Calculated properties

Task: estimate the PBEsol+D3 result for a neutral Li antisite on the Cd site in hexagonal lithium cadmium borate (36 atoms per supercell) (remark: doubtful).
Answer: net spin moment of the cell 0.345 μB and largest spin moment on one atom 0.076 μB

Task: estimate the MVS result for Nb substituting for Si (6-fold site) in cubic silicon nitride (with 16.7% niobium).
Answer: net spin moment of the cell 0.987 μB and largest spin moment on one atom 0.709 μB